Calculated properties

## Mo1 S5 Se1 W2, 2D form
GGA-PBE results
remark: doubtful: it includes the strain energy of another functional's geometry
energy of mixing from Mo3SeS5 and W3SeS5 as such sheets: -1.856 meV/atom